[optB88-vdW] orthorhombic palladium diselenide (PdSe2) (Pbca): average DOS within approximately ±0.4 eV of the Fermi level = 0.554 states/eV per atom
[PBE+D3(BJ)] monoclinic Ta2Mo2S5Te3 (Cm), In_Mo (12-fold site), 12.5% In-doped (remark: doubtful: the average over energy may be far from the value at the Fermi level itself, and can even change the other way): average DOS within approximately ±0.4 eV of the Fermi level = 0.411 states/eV per atom
[GGA-PBEsol] TiTaSi4 (F222): average DOS within approximately ±0.4 eV of the Fermi level = 0.286 states/eV per atom
[GGA-PBEsol] orthorhombic RuWO5 (Amm2), N_O (next to 2 W), ε_biaxial = +0.75%, strain plane (100) in the ordered-cell basis, N doping level 20%: average DOS within approximately ±0.4 eV of the Fermi level = 0.416 states/eV per atom